DFT results

Crystal, Symmetry, Case, Theory, Nearest-neighbor Al-N distance (charge state +1) [Å], Displacement of Al from the lattice site in charge state +1 [Å], Nearest-neighbor Al-N distance (charge state 0) [Å], Displacement of Al from the lattice site in charge state 0 [Å], Nearest-neighbor Al-N distance (charge state -2) [Å], Displacement of Al from the lattice site in charge state -2 [Å]
h-BN, P63/mmc, Al on B's site, r2SCAN+rVV10, 1.76, 1.08, 1.74, 0.98, 1.82, 0.92